Simulation summary

According to SevenNet-0 (machine-learned potential), vanadium on the tantalum site (site 1 of 2) in Ta2MnS4Se2 (P3m1, no. 156) (1 in 8) (remark: not the ground state; doubtful: it includes the strain energy of another functional's geometry) has a ΔE_sub of 0.73 eV. According to MACE-MPA-0 (machine-learned potential), Pd2La2Ge (P4/mbm, no. 127) has a volume per atom of 24.1 A^3/atom. At the HISS level, Ga2Mn2Ge (P-3m1, no. 164) shows an electronic density of states near the Fermi level (within about 0.4 eV) of 0.338 states/eV per atom, a spin polarization P close to the Fermi level of -14.78 % and a largest atomic spin magnetic moment of 3.871 μ_B. According to HSE, Al4PAs2Sb (Amm2, no. 38) has a theoretical largest gap near E_F of 1.356 eV and a theoretical HOMO-LUMO energy gap ΔE_HL of 1.356 eV. According to r²SCAN, the (11-20) surface of CdIn4As4Se (R3m) (8.6 Å film) has an E_surf of 0.52 J m-2. According to r²SCAN-L, PdPt5Te12 (C2/m, no. 12) has an electronic density of states near the Fermi level (within about 0.4 eV) of 0.364 states/eV per atom. At the HSEsol+SOC level, the (110) surface of HfZrMoZn (F-43m) (7.0 Å film) shows an electron work function of 4.43 eV. According to HSE, a neutral W-on-Ge antisite (next to 9 Mo and 1 W) in WMo9Ge6 (C2) (32-atom cell, from the pure elements) (remark: doubtful: it includes the strain energy of another functional's geometry) has a ΔE_f of 1.16 eV. According to MS-PBEl, a (010) slab of AuCaSr2 (Pnma, no. 62) (10.3 Å film) has an electron work function of 2.50 eV. At the HSE06+D3(BJ) level, a neutral vacancy on the platinum sublattice (next to 6 Se) in Pt3Nb2S8Se2 (P-3m1, no. 164) (45-atom cell) (remark: doubtful: the cells may differ in a second way, such as a distortion that only some of them made, so their differences needn't come from the stated change) shows an electronic density of states near the Fermi level (within about 0.4 eV) of 0.184 states/eV per atom. According to GAM, indium on the antimony site in CuPt6Sb (Fm-3m, no. 225) (1 in 4) (remark: doubtful: it includes the strain energy of another functional's geometry) has a ΔE_sub of -0.06 eV. At the HSE level, the (100) surface of Mg3Si2 (P43212) (5.2 Å film) shows an electron work function of 3.80 eV. At the HSE level, lithium on the tungsten site in C40 tungsten disilicide (1 in 9) (remark: doubtful: it includes the strain energy of another functional's geometry) shows a ΔE_sub of 1.65 eV. According to DFT-LDA, bismuth on the magnesium site in cubic magnesium peroxide (1 in 16) has a total spin moment m_s of the cell of 1 μ_B and a largest atomic spin magnetic moment of 0.483 μ_B. According to r²SCAN, a (110) slab of CsCl-type CuGd (9.7 Å film) has an E_surf of 1.02 J m-2. At the DFT-LDA level, Li2H8AsPC2O6 (P21, no. 4) shows a theoretical bandgap of 4.85 eV.